Calculated properties

Crystal & Case & Theory & Remark & Result \\
\hline
HfF4(-111) slab & ligand transfer F* + Si(CH3)4 → CH3* + SiF(CH3)3, which hands CH3 to a top Hf atom (originally bonded to 6 F), 1.78 nm² surface cell & ωB97M-V//r2SCAN+rVV10 & not checked against measurements & adsorption energy before reaction (negative if bound) -0.46 eV; reaction energy (from the separated reactants to the separated products) 0.64 eV; reaction energy (from the separated reactants to the adsorbed products, before desorption) -0.01 eV; desorption energy of the gaseous product 0.65 eV \\
(-111) surface of monoclinic ZrO2, hydroxylated with 4.5 bridging OH per nm² & reaction O-H* + ZnEt2 → O-ZnEt* + C2H6 (first ligand exchange), 1.33 nm² supercell & r2SCAN+rVV10 & not checked against measurements; includes a rearrangement of the surface & adsorption energy before reaction (negative if bound) -1.54 eV \\
GaP(110) (clean surface) & etch step *GaBr2 + Br2(g) → *GaBr2-Br + Br (on 1 P), where Br is shared with Ga (Br2 splitting its Br-Br bond; once the site has reacted with 2 Br2), 1.25 nm² surface cell & HSE06-D3(BJ)//r2SCAN+rVV10 & not checked against measurements & adsorption energy before reaction (negative if bound) -0.93 eV; reaction energy (from the separated reactants to the product) -2.88 eV \\
β-phase Si3N4 (0001) surface functionalized with NH2 at 6.0 groups/nm² and NH at 6.0 groups/nm² & etch step (*N)2(*NH)Si(CF3) + HCl(g) → (*N)2(*NH)SiCl + CHF3(g) (HCl replacing CF3), 1.50 nm² surface cell & rev-vdW-DF2//r2SCAN+rVV10 & not checked against measurements; a proton is already shared or passed in the adsorbed state & adsorption energy before reaction (negative if bound) -0.99 eV \\
bare InN(000-1)-2×2 surface with In adatoms & reaction Al(CH3)3(g) → Al(CH3)2* + CH3* (dissociative adsorption; Al(CH3)2 goes to the N rest atom and CH3 to the In adatom) at an adatom and the nearest rest atom (bare In and bare N), 1.30 nm² surface cell & RPBE//r2SCAN+rVV10 & not checked against measurements & adsorption energy before reaction (negative if bound) -1.26 eV; reaction energy (from the separated reactants to the product) -2.33 eV \\
θ-TaN(0001), with a full layer of NH in the places of the next N & reaction N-H* + MoO2Cl2 → N-MoO2Cl* + HCl (first ligand exchange), 0.89 nm² surface cell & RPBE//r2SCAN+rVV10 & not checked against measurements; a structure isn't fully relaxed; its electronic state is in doubt & adsorption energy before reaction (negative if bound) -0.05 eV; reaction energy (from the separated reactants to the adsorbed products, before desorption) -0.09 eV; desorption energy of the gaseous product 0.10 eV \\
hydrogen-passivated germanium (110) surface & reaction CH3(g) + H* → CH4(g) (abstraction by a radical) at a surface Ge atom, 1.36 nm² surface cell & HSE06-D3(BJ)//r2SCAN+rVV10 with a ωB97M-V cluster correction & not checked against measurements & adsorption energy before reaction (negative if bound) -0.12 eV; reaction energy (from the separated reactants to the separated products) -1.61 eV; reaction energy (from the separated reactants to the adsorbed products, before desorption) -1.72 eV; desorption energy of the gaseous product 0.11 eV \\
hydroxylated α-cristobalite SiO2(101) (single silanols, 4.9 OH/nm²) & reaction O-W(NtBu)2(NMe2)* + H2S → O-W(NtBu)2(SH)* + HNMe2 (co-reactant's ligand exchange; following O-H* + W(NtBu)2(NMe2)2 → O-W(NtBu)2(NMe2)* + HNMe2; the grafted W is bonded to one O of the surface), 1.63 nm² supercell & HSE06-D3(BJ)//r2SCAN+rVV10 & not checked against measurements & adsorption energy before reaction (negative if bound) -0.55 eV; reaction energy (from the separated reactants to the separated products) -0.10 eV; reaction energy (from the separated reactants to the adsorbed products, before desorption) -0.82 eV; desorption energy of the gaseous product 0.72 eV \\
α-AlF3(01-12) at its sixfold site & ligand transfer F* + Ga(NMe2)3 → NMe2* + GaF(NMe2)2, which hands NMe2 to a top Al atom (originally bonded to 6 F), 1.92 nm² cell & RPBE//r2SCAN+rVV10 & not checked against measurements & adsorption energy before reaction (negative if bound) -0.48 eV; reaction energy (from the separated reactants to the separated products) 0.98 eV; reaction energy (from the separated reactants to the adsorbed products, before desorption) 0.26 eV; desorption energy of the gaseous product 0.72 eV; reaction energy (from the separated reactants to the separated products, in the surface's lowest form found) 0.81 eV \\
bare monoclinic WO3(001) & reaction MeOH → OMe* + H* (dissociative adsorption), 1.08 nm² surface cell & HSE06-D3(BJ)//r2SCAN+rVV10 & not checked against measurements & adsorption energy before reaction (negative if bound) -1.10 eV; reaction energy (from the separated reactants to the product) 0.18 eV; reaction energy (from the separated reactants to the product, at the best site found) -0.19 eV \\
otherwise H-covered 4H-SiC(0001) & reaction H(g) + NH2* → NH* + H2(g) (abstraction by a radical) at a surface Si atom, a neighbouring Si bears H, 0.98 nm² cell & HSE06-D3(BJ)//r2SCAN+rVV10 & not checked against measurements & adsorption energy before reaction (negative if bound) -0.03 eV; reaction energy (from the separated reactants to the adsorbed products, before desorption) 0.43 eV; desorption energy of the gaseous product 0.06 eV \\
F-terminated α-Al2O3(0001) (15.3 F/nm²) & ligand transfer F* + TiCl4 → Cl* + TiFCl3, which hands Cl to a top Al atom (originally bonded to 3 O and 3 F; already with 1 Cl in place of as many F), 1.37 nm² surface cell & HSE06-D3(BJ)//r2SCAN+rVV10 & not checked against measurements & adsorption energy before reaction (negative if bound) -0.53 eV; reaction energy (from the separated reactants to the separated products, in the surface's lowest form found) 0.98 eV \\
clean AlN (11-20) & reaction Mg(C5H5)2(g) → MgC5H5* + C5H5* (dissociative adsorption; MgC5H5 goes to the N atom and C5H5 to the Al atom) at two top atoms that face each other across a trough (bare Al and bare N), 1.07 nm² surface cell & ωB97M-V//r2SCAN+rVV10 & not checked against measurements; crowded by its periodic images & adsorption energy before reaction (negative if bound) -2.03 eV \\
hydroxylated anatase TiO2(001), with 4.7 terminal OH per nm² & reaction OH* + HCOOH → O2CH* + H2O (surface group's replacement), 1.28 nm² cell & RPBE//r2SCAN+rVV10 & not checked against measurements & adsorption energy before reaction (negative if bound) -0.33 eV; reaction energy (from the separated reactants to the separated products) 0.53 eV; reaction energy (from the separated reactants to the adsorbed products, before desorption) 0.50 eV; desorption energy of the gaseous product 0.04 eV \\
clean cation-polar (A) InP(111)-2×2 surface & reaction In(CH3)3(g) → In(CH3)2* + CH3* (dissociative adsorption; In(CH3)2 goes to the P atom and CH3 to the In atom) at two bonded surface atoms (bare In and bare P), 1.80 nm² surface cell & rev-vdW-DF2//r2SCAN+rVV10 & not checked against measurements & adsorption energy before reaction (negative if bound) -0.74 eV; reaction energy (from the separated reactants to the product) -1.41 eV \\
LaCl3(10-10) & ligand transfer Cl* + Hacac → acac* + HCl, which hands acac to a top La atom (originally bonded to 8 Cl), 1.96 nm² cell & r2SCAN+rVV10 & not checked against measurements & adsorption energy before reaction (negative if bound) -1.32 eV; reaction energy (from the separated reactants to the separated products) -0.23 eV; reaction energy (from the separated reactants to the adsorbed products, before desorption) -0.50 eV; desorption energy of the gaseous product 0.27 eV \\
LiF(100) slab & ligand transfer F* + SiI(CH3)3 → I* + SiF(CH3)3, which hands I to a top Li atom (originally bonded to 5 F), 1.18 nm² surface cell & r2SCAN+rVV10 & not checked against measurements & adsorption energy before reaction (negative if bound) -0.36 eV; reaction energy (from the separated reactants to the adsorbed products, before desorption) 0.08 eV; reaction energy (from the separated reactants to the separated products, in the surface's lowest form found) -0.05 eV \\
hydrogen-covered diamond (001) with 2×1 periodicity & reaction Cl(g) + H* → HCl(g) (abstraction by a radical) at a surface C atom, 1.01 nm² surface cell & RPBE//r2SCAN+rVV10 & not checked against measurements & adsorption energy before reaction (negative if bound) -0.71 eV; reaction energy (from the separated reactants to the separated products) -0.05 eV \\
otherwise hydrogen-covered silicon (001)-(2×1) surface & reaction Si4H10(g) → Si2H5* + Si2H5* (dissociative adsorption) at neighbouring atoms of two dimers in one row (bare Si and bare Si), 2.36 nm² surface cell & rev-vdW-DF2//r2SCAN+rVV10 & not checked against measurements & adsorption energy before reaction (negative if bound) -0.88 eV; reaction energy (from the separated reactants to the product) -2.78 eV \\
clean Re(0001) surface & etch step CH3F(g) → CH3 (on 3 Re) + F (on 3 Re) (CH3F breaking its C-F bond), 1.05 nm² surface cell & r2SCAN+rVV10 & not checked against measurements & adsorption energy before reaction (negative if bound) -0.42 eV; reaction energy (from the separated reactants to the product) -2.15 eV \\
Si0.5Ge0.5(100)-(2×1), with one Cl on each dimer atom & etch step Cl2(g) → Cl (held as an anion, near the surface but with no covalent bond to it) + Cl (on its neighbour Si and a further Ge), with the surface's Si-Ge parted (the first reaction of Cl2 near the Si-Si back bond of (*Ge)(*Si)SiCl2; once the site has reacted with 1 Cl2), 1.22 nm² cell & r2SCAN+rVV10 & not checked against measurements; includes the strain of a crowded layer; one random arrangement of the alloy & adsorption energy before reaction (negative if bound) -0.21 eV; reaction energy (from the separated reactants to the product) 0.19 eV \\
AlSb (110) surface, otherwise clean & reaction H2(g) + Cl* → H* + HCl(g) (exchange with a surface group; the molecule's H atom bonds to the surface group's Cl atom, and the rest of the molecule stays on the surface) at a surface Al atom, H* on an Sb next to the site, 1.61 nm² cell & ωB97M-V//r2SCAN+rVV10 & not checked against measurements; that state lies past the path's highest saddle & adsorption energy before reaction (negative if bound) -0.16 eV \\
clean InAs (110) & reaction H2Se(g) → SeH* + H* (dissociative adsorption; SeH goes to the In atom and H to the As atom) at two bonded surface atoms (bare In and bare As), 1.57 nm² surface cell & ωB97M-V//r2SCAN+rVV10 & not checked against measurements & adsorption energy before reaction (negative if bound) -0.72 eV; reaction energy (from the separated reactants to the product) -1.09 eV \\
F-covered monoclinic HfO2(-111), 18.3 F atoms/nm² & ligand transfer F* + SiF2Cl2 → Cl* + SiF3Cl, which hands Cl to a top Hf atom (originally bonded to 5 F and 3 O), 1.31 nm² surface cell & r2SCAN+rVV10 & not checked against measurements; the starting site has a lower form; the surface is metastable, as it has a lower form & adsorption energy before reaction (negative if bound) -0.55 eV; reaction energy (from the separated reactants to the adsorbed products, before desorption) -0.12 eV; reaction energy (from the separated reactants to the separated products, in the surface's lowest form found) -0.13 eV \\
fluorinated bixbyite In2O3(111), with 3.4 F per nm² & ligand transfer F* + Zn(CH3)2 → CH3* + ZnF(CH3), which hands CH3 to a top In atom (originally bonded to 3 O and 3 F), 1.78 nm² cell & r2SCAN+rVV10 & not checked against measurements; the reagent may bind far more strongly at the surface's O & adsorption energy before reaction (negative if bound) -0.95 eV \\
clean (110) face of GeO2 in the tetragonal rutile structure & etch step ClF3(g) → ClF2 (on 1 O) + F (on 1 Ge) (ClF3 breaking its Cl-F bond), 1.07 nm² surface cell & rev-vdW-DF2//r2SCAN+rVV10 & not checked against measurements; sensitive to the slab's thickness & adsorption energy before reaction (negative if bound) -0.72 eV; reaction energy (from the separated reactants to the product) -1.79 eV \\
LaF3(0001) slab & ligand transfer F* + ZrCl4 → Cl* + ZrFCl3, which hands Cl to a top La atom (originally bonded to 9 F), 1.33 nm² surface cell & HSE06-D3(BJ)//r2SCAN+rVV10 & not checked against measurements & adsorption energy before reaction (negative if bound) -2.17 eV; reaction energy (from the separated reactants to the separated products) -0.43 eV; reaction energy (from the separated reactants to the adsorbed products, before desorption) -2.24 eV; desorption energy of the gaseous product 1.81 eV \\
glassy GaF3 & ligand transfer F* + Si(CH3)4 → CH3* + SiF(CH3)3, which hands CH3 to a top Ga atom (originally bonded to 5 F), 1.39 nm² surface cell & RPBE//r2SCAN+rVV10 & not checked against measurements; one site of one small amorphous model & adsorption energy before reaction (negative if bound) 0.26 eV; reaction energy (from the separated reactants to the adsorbed products, before desorption) 0.36 eV; reaction energy (from the separated reactants to the separated products, in the surface's lowest form found) -1.27 eV \\
glassy AlOF & ligand transfer F* + AlCl2(CH3) → Cl* + AlFCl(CH3), which hands Cl to a top Al atom (originally bonded to 4 F and 2 O), 1.39 nm² surface cell & rev-vdW-DF2//r2SCAN+rVV10 & not checked against measurements; one site of one small amorphous model; the starting site has a lower form & adsorption energy before reaction (negative if bound) -1.39 eV; reaction energy (from the separated reactants to the separated products) 0.06 eV; reaction energy (from the separated reactants to the adsorbed products, before desorption) -1.06 eV; desorption energy of the gaseous product 1.12 eV \\
bare MgO film surface, (100) orientation & reaction NH3 → NH2* + H* (dissociative adsorption), 1.41 nm² surface cell & ωB97M-V//r2SCAN+rVV10 & not checked against measurements & adsorption energy before reaction (negative if bound) -0.64 eV \\
β-ZrF4(100) with one added ZrF4 unit & ligand transfer F* + Si(CH3)3(NMe2) → NMe2* + SiF(CH3)3, which hands NMe2 to the added Zr atom (originally bonded to 6 F), 1.54 nm² cell & r2SCAN+rVV10 & not checked against measurements & adsorption energy before reaction (negative if bound) -1.45 eV; reaction energy (from the separated reactants to the separated products) -0.19 eV; reaction energy (from the separated reactants to the adsorbed products, before desorption) -1.19 eV; desorption energy of the gaseous product 1.00 eV; reaction energy (from the separated reactants to the separated products, in the surface's lowest form found) -0.36 eV \\
Co(0001) clean surface & reaction B2H6 → H* + B2H5* (dissociative adsorption), 0.84 nm² surface cell & rev-vdW-DF2//r2SCAN+rVV10 & not checked against measurements & adsorption energy before reaction (negative if bound) -0.87 eV; reaction energy (from the separated reactants to the product) -1.38 eV \\